r²SCAN predicts that Bi substituting for Pb in PbMgSeTe in R3m (1 in 7) has a substitution energy of 1.59 eV.
MS2 predicts that Ga2Al2BP5 in Cm has a theoretical widest gap near the Fermi level of 1.349 eV and a theoretical gap between filled and empty levels of 1.349 eV.
PBEsol gives monoclinic ScAl2GaO6 (scandium aluminum gallium oxide) in Cm a density of 4.438 g/cm³, a mean distance to the nearest neighbour of 1.886 Å, a lattice constant a of 10.86 Å, a lattice constant b of 2.957 Å, a lattice constant c of 6.405 Å and a β of the conventional cell of 105.8 °.
LDA predicts that a monoclinic Ru-Ir compound RuIr5(010) slab in C2/m (16.2 Å film) has a density of states within about 0.2 eV of the Fermi level of 1.042 states/eV per atom.
PBEsol predicts that the (010) surface plane of orthorhombic K2PdO2 (potassium palladium oxide) in Immm (10.5 Å film) has an electron affinity of 1.91 eV.
PBE gives the (010) surface plane of orthorhombic TaNbP2 (tantalum niobium phosphide) in Imm2 (10.0 Å film) a work function of 4.68 eV.
PBE gives a thin (0001)-oriented layer of Co-Cu compound CoCu2 (about 13 Å thick ({111} on the underlying cubic axes), with Au for the outermost Cu) a mean distance to the nearest neighbour of 2.520 Å, a height between the outermost atoms of 11.27 Å and a distance from a replaced site to the nearest atom of the rest of the film of 2.877 Å.
PBEsol predicts that the (110) surface of WNi in P4/mmm (11.3 Å film) has a mean distance to the nearest neighbour of 2.553 Å, a distance between the film's outermost nuclei of 9.245 Å and a shortest distance between two atoms of 2.480 Å.
r²SCAN predicts that orthorhombic Ni2GaAs (nickel gallium arsenide) in Pmn21 has a theoretical band gap of 0.00 eV.
r²SCAN predicts that a neutral potassium-site vacancy (V_K) in tetragonal K1 Ni1 P1 S4 in P42/mnm (28-atom cell) has a net spin moment of the cell of 1 μB and a largest spin moment on one atom of 0.198 μB.
In experiments on bulk HfO2 (phase not stated), the smallest direct gap is 5.9 eV. HSE06@PBE predicts that the (100) surface plane of tetragonal HfO2 (hafnium oxide) in P42/nmc (9.0 Å film) has a theoretical smallest direct gap of 4.938 eV.
PBE+D3(BJ) gives monoclinic As1 Ga1 P2 in Cm a lattice constant a of 13.88 Å, a lattice constant b of 3.734 Å, a lattice constant c of 8.847 Å, a density of 4.507 g/cm³, a mean distance to the nearest neighbour of 2.359 Å and a β of the conventional cell of 95.21 °.
PBE predicts that a monoclinic Na-La-Ag-Zn compound NaLaAg2Zn2(010) slab in Cm (9.3 Å film) has a work function of 2.98 eV.
SevenNet-0 (machine-learned potential) gives trigonal As1 O14 Sb3 Si2 in P3 a formation energy of -1.53 eV per atom.
r²SCAN gives hexagonal Ni-Ag compound NiAg in P-6m2 a volume of 13.9 Å³ per atom.
PBE predicts that a monoclinic Ge1 Pt2 Si1(010) slab in P21/m (3.6 Å film) has a theoretical band gap of 0.00 eV.
PBE predicts that the (11-20) surface of RuCoAl4 in R-3m (8.1 Å film) has a density of states within about 0.2 eV of the Fermi level of 0.628 states/eV per atom.
PBE+D3(BJ) predicts that a nitrogen atom occupying a selenium lattice site (N_Se) (site 2 of 2) in trigonal Mo3 S6 Se2 W1 in P3m1 (25% N) has a lattice constant a of 3.159 Å, a lattice constant c of 24.11 Å, a mean distance from the doped site to its 3 nearest neighbours of 2.049 Å and a change in volume per atom of -3.047 %.
SevenNet-l3i5 (machine-learned potential) gives monoclinic Sn2PbSi5 (tin lead silicide) in Pm a shear modulus (Hill average) of 25.44 GPa, a Young's modulus (Hill average) of 65.83 GPa, a highest zone-centre vibration of the computed cell of 410.1 cm⁻¹ and an energy of mixing from SnSi3 and SnPb3 in the R3m structure of 104.3 meV/atom.
PBEsol predicts that neutral interstitial hydrogen (H_i) in tetragonal In1 P1 S4 in I-4 (30-atom cell, from the pure elements) has a formation energy of 1.36 eV.
PET-MAD-S 1.6 (machine-learned potential) predicts that orthorhombic HfZr2TiN4 (hafnium zirconium titanium nitride) in Cmmm has a bulk modulus of 219 GPa.
PBEsol gives a thin (001)-oriented layer of ZrO2 (zirconium oxide) (about 8 Å thick, with S for the outermost O) an electron affinity of 5.24 eV.
HSE06 gives the (10-10) surface plane of trigonal Sc5AlN6 (scandium aluminum nitride) in P31m (5.4 Å film) an electron affinity of 1.78 eV.
PBEsol predicts that a neutral niobium-on-vanadium antisite defect (Nb_V) in orthorhombic NbVN2 (niobium vanadium nitride) in Pmm2 (32-atom cell) has a density of states within about 0.4 eV of the Fermi level of 0.171 states/eV per atom.